| formula | space group | case | method | remark | result |
|---|---|---|---|---|---|
| hydroxylated m-ZrO₂(001), OH_br density = 7.5 nm⁻² (br = bridging) | - | reaction O-H* + AlMe2(OiPr) → O-AlMe(OiPr)* + CH4 (first ligand exchange), A = 1.07 nm² per surface cell | rev-vdW-DF2//r²SCAN+rVV10 | not checked against measurements | adsorption energy before reaction, E(adsorbed) − E(separated) -2.32 eV; reaction energy after desorption of the gaseous product, relative to the separated reactants -2.47 eV; overall reaction energy at the best site found, separated reactants to separated products -3.82 eV; reaction energy to the adsorbed product state, referenced to the separated reactants, before desorption -2.63 eV; energy cost of desorbing the gaseous product from the surface 0.16 eV |
| the gas-phase reaction Sn(NEt2)4 + NH3 → Sn(NH2)(NEt2)3 + HNEt2 | - | - | PBE0-D3(BJ) | not checked against measurements; the barrier from the reactants' complex may be much higher | enthalpy of activation at 298 K (one step, relative to separated reactants) 30.2 kJ/mol; entropic term ΔS‡ of the one-step barrier at 298 K and 1 bar, measured from separated reactants -165 J/(mol K) |
| CH₃NH₂ adsorbate on an ε-TaN(101̄1) slab with N termination | - | - | detailed balance with unit sticking on RPBE//rev-vdW-DF2 | the same calculation in rev-vdW-DF2 missed its lab check on binding energies | log₁₀ of the desorption rate coefficient in s⁻¹ at 200 °C 4.2; log₁₀ of the desorption rate coefficient in s⁻¹ at 300 °C 6.3; log₁₀ of the desorption rate coefficient in s⁻¹ at 400 °C 7.7 |
| clean Mo(110) surface | - | HfI4 adsorbed, A = 1.12 nm² per cell | transition-state theory on r²SCAN+rVV10 | - | Arrhenius activation energy Ea,des for desorption of the intact molecule, T = 250 °C 5.59 eV; log10 A (s⁻¹), molecular desorption, 250 °C 17.6; log10 k_des (k_des in s⁻¹) for desorption of the intact molecule at 150 °C -49.0; log10 k_des (k_des in s⁻¹) for desorption of the intact molecule at 250 °C -36.3; log10 k_des (k_des in s⁻¹) for desorption of the intact molecule at 350 °C -27.6; log10 k_des (k_des in s⁻¹) for desorption of the intact molecule at 450 °C -21.4 |
| peroxide-type STH defect (q = +2) in a-InGaZnO₄ (low density, 4.75 g cm⁻³) | - | avg. of sites at the VB top, EF at the CB bottom, vs. perfect film | HISS | a learned potential made the glass; not checked against measurements, and a related check on crystals missed | formation energy in charge state +2 4.63 eV |
| the gas-phase reaction Mo(OEt)5 → Mo(OEt)4 + OEt | - | - | ωB97M(2)//PBE0-D3(BJ) | not checked against measurements | BDE at 298 K 320.8 kJ/mol |
| H₂Se adsorbate on the (101) surface of α-cristobalite SiO₂ bearing 2.4 Me3SiO– and 2.4 OH groups per nm² | - | molecular adsorbate, areal density 0.61 nm⁻² | HSE06-D3//r²SCAN+rVV10 | not checked against measurements; one of several forms of this termination | Ead (negative values indicate attraction to the surface) -0.51 eV |
| amorphous In₂O₃ (a-In₂O₃) | - | O atom (bonded to 4 In at 2.08 to 2.25 Å), quenched sample no. 1, free of defects | DFT-r2SCAN | such values missed their lab check; a learned potential made the glass; the sign means little, as η is near 1 | ¹⁷O C_Q 1.29 MHz; quadrupole asymmetry parameter η 0.91 |
| gas-phase dissociative electron attachment e⁻ + 1-C4F8 → CF3CF2CFCF⁻ + F | - | parent molecule: octafluoro-1-butene | ωB97M-V//ωB97X-D3(BJ) | not checked against measurements | thermochemical onset at 0 K 2.47 eV |
| IrAl | #221 | Al randomly substituted for Ir, defect-to-lattice-site ratio 11.8:100, corresponding to 24% of the iridium positions | r²SCAN on PBEsol geometries | a cell changed shape, which a film might not allow | N(EF) 0.27 states/(eV atom) |
| polar o-Hf₀.₅Zr₀.₅O₂ with 6.25% of the cations replaced by Al and 1.56% of the O sites left vacant as compensation | - | (001) film, -2% biaxial strain, Hf₁₅Zr₁₅Al₂O₆₃ SQS cell, single domain, axis 1 = long axis, axis 3 ∥ P (fluorite reference) | r²SCAN+rVV10 | not checked against measurements | elastic stiffness C11 414 GPa; elastic stiffness C22 411 GPa; elastic stiffness C33 432 GPa; elastic stiffness C23 154 GPa; elastic stiffness C13 126 GPa; elastic stiffness C12 187 GPa |
| surface reaction Ti(CH₃)Cl₃(ads) + H(ads) → TiCl₃(ads) + CH₄(ads) on Si-terminated C49 TiSi₂(021) (a < c < b setting) | - | - | harmonic transition-state theory on optB88-vdW//rev-vdW-DF2 | the same calculation in rev-vdW-DF2 missed its lab check on barriers; the surface itself rearranges; DFT didn't follow the whole path | log10 of the reverse rate constant in s⁻¹ at 300 °C, per site at unit coverages -4.5 |
| TiN(001)/a-Al₂O₃/TiN(001) (+5.2 O/nm²) | - | model's 4 Al atoms bonded to five O and one N in the amorphous Al2O3 in a stack | PBEsol on r²SCAN geometries | atoms' shifts narrowly missed their lab check; one small model of the interface; the stack has a lower, rebuilt form; the shift's zero is unsure by a few tenths of an eV; the frozen core made Al's shifts 12% off in test molecules | average initial-state Al 2p chemical shift referenced to the mean peak position in amorphous Al₂O₃ between 3 and 5.5 Å from the metal 0.29 eV; lowest Al 2p binding energy shift without final-state screening, with zero at the mean line in amorphous Al₂O₃ at a distance of 3 to 5.5 Å from the metal 0.10 eV; highest Al 2p binding energy shift in the initial-state approximation, relative to the average binding energy in amorphous Al₂O₃ at 3–5.5 Å from the metal 0.47 eV |
| *CoI₂ → *CoI + *I on the Al/Co-terminated CoAl(110) facet | - | - | RPBE//rev-vdW-DF2 | - | activation barrier relative to the adsorbed reactant 0.28 eV |
| diffusion of the interstitial O along the Σ3 (111)[1-10] symmetric tilt grain boundary in CsCl-type RuAl | - | - | DFT-PBEsol | not checked against measurements | segregation energy referenced to the identical defect in bulk RuAl (negative values favor segregation) -0.89 eV |
| polar o-HfO₂ with 6.25% of the cations replaced by Dy and 1.56% of the O sites left vacant as compensation | - | zero pressure, one Hf₃₀Dy₂O₆₃ SQS | DFT-PBEsol | not checked against measurements | cell parameter a 5.243 Å; b 5.034 Å; c-axis length 5.071 Å |
| bare NiSi(010), in the setting Pnma, whose b is the shortest axis | - | Cl atom (bonded to Si, and to Ni of the surface; one of 2 alike) of intact adsorbed SiHCl3, coverage 0.89 per nm² | PBEsol ΔSCF on r²SCAN+rVV10 geometries | not checked against measurements; the thin slab distorts; the surface is metastable, as it has a lower form; at best metastable, as a reacted form is lower | ΔEB(Cl 2p3/2) relative to Si-bonded Cl in SiHCl₃ gas with the surface's pre-adsorption work function added -3.28 eV |
| a-InGaZnO (In:Ga:Zn = 2:2:1) | - | In atom (bonded to 4 O at 1.99 to 2.12 Å), quenched sample no. 8, free of defects | HSE06 on r²SCAN geometries | such values missed their lab check, which had only other elements; a learned potential made the glass; the sign means little, as η is near 1 | nuclear quadrupole interaction constant C_Q(¹¹⁵In) -366 MHz |
| N on O's site in amorphous In-Zn oxide (In:Zn = 1:5) | - | at an O site originally bonded to Zn at 1.90 Å, Zn at 1.91 Å, Zn at 1.92 Å, In at 2.30 Å | HSE06 (relaxed in HSE06) | a learned potential made the glass; not checked against measurements, and a related check on crystals missed; the RPA puts such levels lower in energy; one site in one model; may include the glass's own relaxation | charge-state transition level (1+/1-) under the CBM 0.89 eV |
| ZnSe | #216 | lithium interstitial at a coherent twin boundary (CTB) lying on (111), rotational twin, charge state +1 | DFT-r2SCAN | not checked against measurements | minimum segregation energy over sites in the planar fault, for the side of the polar fault on which the defect has the lower energy, negative if bound to the fault -0.001 eV; dopant segregation energy at the most favorable site near the fault, taken from the side of the polar fault with the lower dopant energy, negative values meaning segregation is favored -0.003 eV |
| single Ru adatom on a 1-ML pseudomorphic Ni overlayer on Cu(111) | - | - | transition-state theory on PBEsol | not checked against measurements; the added element's arrangement is assumed; only a scale, as the barrier is under 3 kT | adatom hop rate per path along the easy diffusion direction at 250 °C 2.5e+11 s⁻¹; adatom hop rate per path along the easy diffusion direction at 400 °C 4.3e+11 s⁻¹ |
| reaction Al(CH3)2Cl* → Al(CH3)2* + Cl* on Al-terminated θ-CuAl2(001) precovered with 2.2 acac per nm² | - | 1.83 nm² cell, acac: acetylacetonate | harmonic transition-state theory on r²SCAN+rVV10//rev-vdW-DF2 | the same calculation in rev-vdW-DF2 missed its lab check on clean surfaces' barriers; the surface itself rearranges; the layer has a lower arrangement that the search missed; the saddle has no imaginary mode on a rigid slab; may be too fast, as any rise to the separated fragments isn't counted | log10(k1/s⁻¹), forward step, T = 200 °C 3.9; log10(k1/s⁻¹), forward step, T = 300 °C 5.4; log10(k1/s⁻¹), forward step, T = 400 °C 6.4 |
| the gas-phase reaction SiCl(OH)3 → Si(OH)3 + Cl | - | - | a collision-limit estimate on r²SCAN-D4//PBE0-D3(BJ) | not checked against measurements | log10 k∞ (s⁻¹), upper bound, 200 °C -36.1; log10 k∞ (s⁻¹), upper bound, 300 °C -26.8; log10 k∞ (s⁻¹), upper bound, 400 °C -20.3 |
| L12 ScRh₃ | - | r2SCAN-optimized geometry | DFT-PBEsol | - | average Fermi velocity 5.02 ×10⁵ m/s |
| clean TiN(100) with adsorbed SiH₄ | - | molecular adsorbate, areal density 0.86 nm⁻² | RPA@PBEsol//r²SCAN+rVV10 | not checked against measurements | Ead (negative values indicate attraction to the surface) -0.51 eV |
| gaseous SiMe2F(NHSiMe3) | - | name: fluorodimethyl(trimethylsilylamino)silane | binary-encounter-Bethe (BEB) theory on Hartree-Fock orbitals with an ωB97M-V threshold | not checked against measurements | total EI cross section (10 eV) 0.0890 Å²; total EI cross section (12 eV) 0.413 Å²; total EI cross section (15 eV) 1.85 Å²; total EI cross section (20 eV) 6.91 Å²; total EI cross section (30 eV) 14.6 Å²; total EI cross section (50 eV) 21.2 Å² |
| amorphous In-Ga-Zn oxide (In:Ga:Zn = 3:1:2) | - | In atom (bonded to 5 O at 2.03 to 2.40 Å), defect-free, quenched sample 1 | r²SCAN with semicore states | such values missed their lab check, which had only other elements; a learned potential made the glass | nuclear quadrupole interaction constant C_Q(¹¹⁵In) -385 MHz |
| elementary step Al(C₂H₅)₂* + * → Al(C₂H₅)* + C₂H₅* on Al-terminated Al₃Ti(110) | - | - | r²SCAN+rVV10//rev-vdW-DF2 | this method puts whole depositions too far uphill | surface reaction energy ΔE, each adsorbate in its own cell 0.05 eV |
| gas-phase dissociation SnMeF⁻ → SnMe + F⁻ | - | - | ωB97M-V//ωB97X-D3(BJ) | not checked against measurements | dissociation energy at 0 K 2.63 eV |
| Ge-substituted rutile TiO₂ (1 Ge_Ti per 8-f.u. cell) | - | (110) layer lattice-matched to IrO₂ by in-plane strain, Cm symmetry, axes labeled as in ideal rutile with a no longer than b | PBEsol on r²SCAN+rVV10 geometries | not checked against measurements; for one orientation of the dopants | site-averaged aa component of the Ti Born effective charge tensor 6.20 e; mean Ti BEC along b 6.20 e; mean cc component of the Born effective charge tensor of Ti 6.51 e; site-averaged aa component of the Ge Born effective charge tensor 5.01 e; mean Ge BEC along b 5.01 e; mean cc component of the Born effective charge tensor of Ge 5.37 e |
| perovskite SrHfO₃:Ca (6 Ca_Sr per 8 f.u.) | - | one quasi-random supercell, stress: none, space group: P21/m, pseudocubic axes: a ≤ b ≤ c | PBEsol on r²SCAN+rVV10 geometries | not checked against measurements | site-averaged aa component of the Ca Born effective charge tensor 2.39 e; mean Ca BEC along b 2.40 e; mean cc component of the Born effective charge tensor of Ca 2.54 e; site-averaged aa component of the Sr Born effective charge tensor 2.40 e; mean Sr BEC along b 2.62 e; mean cc component of the Born effective charge tensor of Sr 2.36 e |
| Ti | #194 | carbon interstitial (Cᵢ), energetically favored site, carbon surrounded by 6 Ti, supplied by CH₄ decomposition giving off H₂ | r²SCAN+rVV10 on rescaled r²SCAN geometries | the same calculation in r2SCAN missed its lab check on heats of solution | solution energy without ZPE correction -0.71 eV; dissolution energy with r2SCAN zero-point correction -1.27 eV |